{"compound": "Ca2 Pt4 Zn3", "space_group": "Cmce", "method": "DFT-r2SCAN", "shear modulus [GPa]": 40.9, "Young's modulus [GPa]": 110, "Poisson ratio": 0.35, "density [g/cm³]": 11.1, "hydrostatic bulk modulus [GPa]": 120, "universal anisotropy index": 0.72}
{"compound": "Co2 Li1 O4", "space_group": "C2/c", "method": "r2SCAN+U", "elastic constant (C46) [GPa]": 3.0}
{"compound": "ordered HfGa0.75Al0.25", "space_group": "Pmm2", "method": "DFT-r2SCAN", "colour CIELAB (L*)": 71, "colour CIELAB (a*)": 3, "colour CIELAB (b*)": 5, "colour CIELAB (C*)": 6}
{"compound": "Al3 Fe1 Sc3 Sn2", "space_group": "P-62m", "method": "DFT-r2SCAN", "shear modulus [GPa]": 60.5, "Young's modulus [GPa]": 147, "Poisson ratio": 0.21, "density [g/cm³]": 4.88, "hydrostatic bulk modulus [GPa]": 84.7, "universal anisotropy index": 0.21}
{"compound": "Cl4 Cs1 In1 Mn1", "space_group": "P2_1/m", "method": "r2SCAN+U+rVV10", "mean Bader basin volume (Cs) [Å³]": 38.0, "mean Bader basin volume (Mn) [Å³]": 13.3, "mean Bader basin volume (In) [Å³]": 30.3, "mean Bader basin volume (Cl) [Å³]": 33.0}
{"compound": "La3 Mg2 O9 Sb1", "space_group": "P2_1/c", "method": "DFT-r2SCAN", "volume [Å³/atom]": 12.7}
{"compound": "Al3 Cu1 Y2 Zn4", "space_group": "P-4m2", "method": "DFT-r2SCAN", "width of hyperbolic range [eV]": 0.00, "mean interband ε2 from 800 to 2500 nm": 28}
{"compound": "Cu8 Sc3", "space_group": "C2/m", "method": "DFT-r2SCAN", "states at the Fermi level per eV per atom of its element (Sc 3d)": 0.74, "states at the Fermi level per eV per atom of its element (Cu 3d)": 0.088}
{"compound": "Ag1 Cu5 Zn2", "space_group": "Amm2", "method": "DFT-r2SCAN", "elastic constant (C44) [GPa]": 38.4, "elastic constant (C55) [GPa]": 36.1, "elastic constant (C66) [GPa]": 33.8}
{"compound": "BaCu2F6", "space_group": "P21/m", "method": "DFT-r2SCAN", "hole mass (along b) [m_e]": 30}
{"compound": "Ba2 Cr2 O6 Sr1", "space_group": "I4/mmm", "method": "DFT-HSE06", "sizes of the largest moments within atomic spheres (Cr) [μB]": 2.35}
{"compound": "Pd2AuBr6", "space_group": "C2/m", "method": "r2SCAN+rVV10", "sizes of spin moments (with spin-orbit coupling, Au) [μB]": 0.30}